Computed values

Compound; Space group; Case; Functional; Calculated lowest direct bandgap [eV]
Bi2In2Sb2Te9; C2/m, no. 12; two-dimensional crystal, 1 monolayer; HSE12s; 0.997
RbMgIrCl6(11-20) surface; P312, no. 149; d_slab = 6.3 Å; HSEsol+SOC; 2.320